Computed values

Crystal; Symmetry; Case; Method; Remark; Work function [eV]
ScPdCu (100) surface; No. 63; t_film = 6.4 Å; DFT (r2SCAN); -; 4.1
Ni₂AuCu (100) surface; No. 119; t_film = 3.7 Å; DFT (r2SCAN); doubtful; 5.0
NbW₂ (101̄0) surface; No. 164; t_film = 7.8 Å; r²SCAN+SOC; -; 3.9
Hf₄MoPd (110) surface; No. 123; t_film = 7.0 Å; DFT (PBEsol); -; 4.3